Simulation summary

When monoclinic La$_{4}$Pd$_{2}$Ag$_{5}$ in P2/m is calculated with HISS, the calculated band gap E$_{g}$ is 0.00 eV.
When the (010) monoclinic Sc$_{3}$AsTe$_{3}$ surface in P2$_{1}$/m (film thickness 3.9 Å) is calculated with HSE, the calculated band gap E$_{g}$ is 1.60 eV.
We ran HSE on tetragonal ordered Rb$_{0.8}$K$_{0.2}$F in I4/m and found that its calculated band gap E$_{g}$ is 7.59 eV.
We ran HSE on the (001) TiNiSi-type LaPdSn surface (film thickness 15.8 Å) and found that its calculated band gap E$_{g}$ is 0.00 eV.